Simulation summary

compound	space group	functional	remark	net spin moment [μB/atom]
Sr₃La₆Co₂N₉	#139	r2SCAN meta-GGA	-	0.00
V12O29(O2)	Pm	r²SCAN+U	-	0.00
Li₇Rh₂Ga	#74	DFT (PBE)	-	0.00
LiPtAsS2	Cmc21	DFT (PBE)	-	0.00
Na₄Co₃FeO₈	#166	r²SCAN+U	the magnetic order is undecided	0.06
BaBiRuO₅	#15	r2SCAN meta-GGA	-	0.00
K₂Be(SO₄)₂	#5	HSE06 hybrid DFT	-	0.00
CrWO₄	#12	DFT (PBE)	-	0.00
NaTi₂MoO₆	#8	r²SCAN+U	-	0.30
LiTl(CO3)2	R-3	r2SCAN meta-GGA	-	0.00
CsCd₄Sb₃	#166	r²SCAN+rVV10	-	0.00
Cr₂MnB₃	#63	DFT (PBE)	-	0.30
AgLaO₃	#57	DFT (PBE)	-	0.00
CaNiSn₃	#107	r2SCAN meta-GGA	-	0.00
KSbSe₂S	#4	r²SCAN+rVV10	-	0.00
TcO₂	#136	r2SCAN meta-GGA	-	0.00